Computed values

| formula | system | theory | remark | isotropic ¹⁷⁷Hf hyperfine coupling a [MHz] | axial ¹⁷⁷Hf hyperfine coupling b (A∥ = a + 2b) [MHz] |
|---|---|---|---|---|---|
| monoclinic hafnium(IV) oxide | Ti substituting for Hf, charge -2, spin 1, about C1 symmetry, nucleus: Hf with 7 O at 1.97 to 2.29 Å, 3.92 Å from the atom with the most spin | PBEsol on HSE06 geometries | hardly checked against measurements for such a metal; the isotropic part lacks core polarization | 3.05 | -0.24 |